DFT results

With r2SCAN+SOC, we obtain for the (100) surface of Sc4AsTe3 [I4/mmm] (11.4 Å film) a mean density of states in a window of roughly ±0.2 eV centred on EF of 0.734 states/eV per atom. Calculations on a (112̄0)-oriented Sc₃GeS₂ surface [P3̄m1] (7.4-Å-thick slab) with r2SCAN meta-GGA yield a mean density of states in a window of roughly ±0.2 eV centred on EF of 0.476 states/eV per atom. With HSE06 hybrid DFT, we obtain for a (100)-oriented ScHfSn surface [P4/nmm] (10.5-Å-thick slab) a mean density of states in a window of roughly ±0.2 eV centred on EF of 0.837 states/eV per atom. With HSE06 hybrid DFT, we obtain for a (110)-oriented TaPd₅Zn₄ surface [P4/mmm] (6.0-Å-thick slab) a mean density of states in a window of roughly ±0.2 eV centred on EF of 0.266 states/eV per atom. Calculations on a (110)-oriented RhIr₂Te₆ surface [C2/m] (7.9-Å-thick slab) with WC yield a mean density of states in a window of roughly ±0.2 eV centred on EF of 0.698 states/eV per atom. With optB88-vdW, we obtain for a (100)-oriented WRu₃ surface [I4/mmm] (9.5-Å-thick slab) a mean density of states in a window of roughly ±0.2 eV centred on EF of 1.067 states/eV per atom. With r2SCAN meta-GGA, we obtain for a (112̄0)-oriented BaPt₃ surface [R3̄m] (4.5-Å-thick slab) a mean density of states in a window of roughly ±0.2 eV centred on EF of 0.524 states/eV per atom. Calculations on a (112̄0)-oriented Nb₄Rh surface [R3̄m] (9.1-Å-thick slab) with HSE06 hybrid DFT yield a mean density of states in a window of roughly ±0.2 eV centred on EF of 0.776 states/eV per atom.